Simulation summary

[r2SCAN-L] CaLaPdAu (F-43m): heat of formation = -0.8 eV/atom
[DFT-PBEsol] Cd3HgZn2S6 (P3m1) (remark: without LO-TO splitting): top zone-centre optical mode = 327 1/cm
[vdW-DF3-opt1] ordered In0.5Ga0.5Se (P3m1), pressure: 2 GPa: mean atomic volume = 25 Å³/atom
[DFT-PBEsol] Ti2PdAg (P4/mmm): lowest ω_opt(Γ) (< 0 if imaginary) = 91.46 1/cm
[DFT-r2SCAN] LaIrCu (Imma): λ_ep = 0.423, mean free path l_e of conduction electrons at room temperature = 4.706 nm
[DFT (LDA)] TiRuAuSn (I-4m2): mean atomic volume = 16 Å³/atom
[PET-OMAD-S (machine-learned potential)] MgV4GaC2 (P-6m2): mean atomic volume = 12 Å³/atom
[PET-MAD-S 1.6 (machine-learned potential)] SrGaAlTe4 (P4/nbm): mean atomic volume = 33 Å³/atom
[MACE-MPA-0+D3(BJ) (machine-learned potential)] K3LaBr6 (C2/m): heat of formation = -2.1 eV/atom
[PET-OMAD-S (machine-learned potential)] Ga2B3P5 (Imm2): heat of formation = -0.3 eV/atom
[HSE06+D3] orthorhombic SiS2 (Ibam), uniaxial strain ∥ [100]: -1.5%, transverse dimensions constant (remark: doubtful: the k-points may have missed a band edge, or a crossing of bands): calculated band gap = 4.0 eV
[HSEsol] NiSi (P213), lattice parameters set to NiGe values: lowest ω_opt(Γ) (< 0 if imaginary) = 82.04 1/cm
[DFT-r2SCAN] Ca2PtO4 (Imma): calculated band gap = 1.4 eV
[DFT-PBEsol] InGa3As3Sb (Pm): bulk modulus K = 59 GPa
[DFT-r2SCAN] Rh3P2 (P-4m2): mean atomic volume = 14 Å³/atom
[optB88-vdW] L12 TiNi3 (Pm-3m): N(E) within ~0.2 eV of E_F = 0.616 states/eV per atom, average band velocity magnitude at E_F = 1.687 10⁵ m/s, isotropic shear modulus μ (Hill approximation) = 89.63 GPa, VRH-averaged elastic modulus E = 233.1 GPa, elastic constant C11 = 286.9 GPa, elastic constant C12 = 148.1 GPa
[HISS] C40 VSi2 (P6422) (remark: without LO-TO splitting): top zone-centre optical mode = 471 1/cm
[MACE-MPA-0 (machine-learned potential)] Y2Mn2FeCoGe4 (C222): lowest ω_opt(Γ) (< 0 if imaginary) = 36.26 1/cm
[DFT-HSE06] Ba2Y2AsP (Imma), lattice parameters set to Ba2Sc2AsP values: calculated band gap = 0.0 eV
[DFT-r2SCAN] Sr2NbO4 (I4/mmm): ρ_calc = 5.404 g/cm³, average nearest-neighbor distance = 2.142 Å, cell length a = 4.011 Å, lattice parameter c = 12.69 Å, Sr-site bond length averaged over the 9 nearest neighbours = 2.747 Å
[SCAN+rVV10] moganite (SiO2), (010) in-plane biaxial strain of +0.5%: calculated band gap = 6.5 eV; vs measured: unstrained SiO2 (quartz, P3121): band gap 9.0 eV (approximate)
[SevenNet-0 (machine-learned potential)] Zr2TaB6 (P6/mmm): elastic constant C44 = 85.43 GPa, Poisson's ratio (Voigt–Reuss–Hill average) = 0.342, isotropic aggregate V_P = 7.024 km/s, polycrystalline transverse sound velocity = 3.446 km/s, θ_D^el = 536.7 K
[DFT-HSE06] Au3BiSe4 (I-42m): calculated band gap = 0.0 eV
[DFT-PBEsol] WRu3Si2 (P4/mmm): lowest ω_opt(Γ) (< 0 if imaginary) = 82.59 1/cm, ρ_ph(300 K) in the ab plane = 12.26 μΩ cm, c-axis resistivity due to electron-phonon scattering at room temperature = 35.74 μΩ cm, λ_ep = 0.712, mean free path l_e of conduction electrons at room temperature = 10.97 nm
[PBEsol+DMFT] Mn2Bi (P4/nmm) (remark: not the ground state): max. long-lived d moment (PM state) = 3.181 Bohr magnetons, highest instantaneous on-site magnetic moment of the d electrons = 3.414 Bohr magnetons
[DFT-PBEsol] 4H-SiC, (11-20) in-plane biaxial strain of -1.5%: lowest ω_opt(Γ) (< 0 if imaginary) = 185.7 1/cm, lattice thermal conductivity at room temperature, averaged over x, y and z = 482.3 W m⁻¹ K⁻¹, 300 K lattice thermal conductivity (LTC) transverse to the c axis = 514.2 W m⁻¹ K⁻¹, κ_ph ∥ c at room temperature = 418.5 W m⁻¹ K⁻¹, direction-averaged lattice contribution to the thermal conductivity at room temperature with every element isotopically pure = 548.4 W m⁻¹ K⁻¹; vs measured: unstrained SiC (4H, P63mc): thermal conductivity 5 W/(cm K), thermal conductivity 471 W/(m K) (single crystal, in the basal plane, 300 K, semi-insulating), thermal conductivity 345 W/(m K) (single crystal, along c, 300 K, semi-insulating)
[PBEsol+U] BaNiZnF6 (P312) (remark: without LO-TO splitting): top zone-centre optical mode = 451 1/cm
[Stillinger-Weber (force field)] Hg5S3Te2 (I-4m2): isotropic shear modulus μ (Hill approximation) = 16.86 GPa, VRH-averaged elastic modulus E = 45.78 GPa, elastic constant C11 = 70.97 GPa, elastic constant C12 = 39.07 GPa, elastic constant C13 = 47.36 GPa, elastic constant C33 = 74.48 GPa
[vdW-DF2] TiO2 (I4/mmm): heat of formation = -3.3 eV/atom; vs measured: TiO2 (tetragonal (γ)): formation enthalpy -944 kJ/mol, or -3.26 eV/atom (298 K)
[DFT-r2SCAN] RhCuAl2 (Fm-3m): N(E) within ~0.2 eV of E_F = 0.335 states/eV per atom, average band velocity magnitude at E_F = 8.883 10⁵ m/s, direction-averaged ω_p = 7.484 eV, direction-averaged ρλ = 8.166 10⁻¹⁶ Ω m²
[PET-OMAD-S (machine-learned potential)] In4AlAs2Bi3 (Imm2): heat of formation = 0.0 eV/atom
[DFT-r2SCAN] NiCr2SnO6 (R3) (remark: doubtful): electron effective mass = 2.14 m₀